First-principles data

## K2Na4Sr12O15 [P-3m1]
r2SCAN+rVV10 results
density: 4.36 g/cm³
energy above competing phases: 37 meV/atom
cohesive energy: 4.73 eV/atom

## K2Pd6Si [Fm-3m]
r2SCAN results
density: 7.52 g/cm³
energy above competing phases: 128 meV/atom
cohesive energy: 3.61 eV/atom
states at Fermi level: 0.31 per eV per atom

## Sm3Y2Pt2Bi [I-42m]
r2SCAN results
density: 9.43 g/cm³
energy above competing phases: 22 meV/atom
states at Fermi level: 0.69 per eV per atom

## Hf4GaBi2N2 [P63/mmc]
r2SCAN results
density: 12.07 g/cm³
energy above competing phases: 73 meV/atom
cohesive energy: 5.70 eV/atom
states at Fermi level: 0.30 per eV per atom

## (As4S5)(S8)3 [P1]
r2SCAN+rVV10 results
density: 2.29 g/cm³
energy above competing phases: 29 meV/atom
cohesive energy: 3.10 eV/atom

## YPtIn2 [Cmcm]
r2SCAN results
density: 9.70 g/cm³
energy above competing phases: -5 meV/atom
cohesive energy: 4.54 eV/atom
states at Fermi level: 0.36 per eV per atom

## Sc3Ta2S10 [P-1]
r2SCAN+D4 results
density: 4.19 g/cm³
energy above competing phases: 63 meV/atom

## ordered SnTe0.125S0.875 [R3]
r2SCAN+rVV10 results
density: 5.05 g/cm³
energy above competing phases: 62 meV/atom
cohesive energy: 3.67 eV/atom

## Ca3HfP2Se2 [Cmmm]
r2SCAN+rVV10 results
density: 4.66 g/cm³
energy above competing phases: 121 meV/atom
cohesive energy: 5.01 eV/atom

## CaNb2O4 [Cmm2]
PBEsol results
density: 5.56 g/cm³

## KLiGe4Si2P6 [Pm]
r2SCAN results
density: 2.98 g/cm³
energy above competing phases: 4 meV/atom
cohesive energy: 3.70 eV/atom

## NaZr2S3 [P-3m1]
r2SCAN results
density: 4.33 g/cm³
energy above competing phases: 38 meV/atom
cohesive energy: 5.30 eV/atom
states at Fermi level: 0.23 per eV per atom

## B5C2N5 [Pmma]
r2SCAN results
density: 2.19 g/cm³
energy above competing phases: 60 meV/atom
cohesive energy: 6.93 eV/atom

## BaHfW2O6 [Amm2]
r2SCAN results
density: 8.86 g/cm³
energy above competing phases: 231 meV/atom
cohesive energy: 6.77 eV/atom

## pseudowollastonite-type BaGeO3
r2SCAN results
density: 4.68 g/cm³
energy above competing phases: -32 meV/atom
cohesive energy: 5.39 eV/atom
measured: BaGeO3 (hexagonal): density 4.73 g/cm³

## Tl5Nb4Se8 [R3m]
r2SCAN+rVV10 results
density: 7.88 g/cm³
energy above competing phases: 45 meV/atom
cohesive energy: 4.33 eV/atom
states at Fermi level: 0.39 per eV per atom

## Hf3Ta3Sn2C4 [P-3m1]
r2SCAN results
density: 12.78 g/cm³
energy above competing phases: 61 meV/atom
cohesive energy: 7.38 eV/atom
states at Fermi level: 0.43 per eV per atom

## HgMo2O7 [Cmc21]
r2SCAN+D4 results
density: 6.67 g/cm³
energy above competing phases: 129 meV/atom

## orthorhombic GdTiO3
r2SCAN results
density: 7.16 g/cm³
energy above competing phases: 2 meV/atom
cohesive energy: 6.94 eV/atom

## Y6Ge4SiTe [P21/m]
r2SCAN results
density: 5.59 g/cm³
energy above competing phases: 30 meV/atom
cohesive energy: 5.01 eV/atom
states at Fermi level: 0.33 per eV per atom

## CsTh2I5 [P1]
r2SCAN+rVV10 results
density: 6.28 g/cm³
energy above competing phases: 55 meV/atom
cohesive energy: 3.92 eV/atom
states at Fermi level: 0.11 per eV per atom

## K2MgSnS4 [I-42m]
r2SCAN+rVV10 results
density: 2.98 g/cm³
energy above competing phases: -4 meV/atom
cohesive energy: 3.67 eV/atom

## CoAl [P213]
r2SCAN results
density: 5.94 g/cm³
energy above competing phases: 201 meV/atom
cohesive energy: 4.50 eV/atom
states at Fermi level: 0.54 per eV per atom
measured: CoAl (Pm-3m): density 6.1 g/cm³

## beta-GaS [P63/mmc]
vdW-DF-cx results
density: 3.91 g/cm³
energy above competing phases: -85 meV/atom
measured: density 3.86 g/cm³ (hexagonal (lamellar))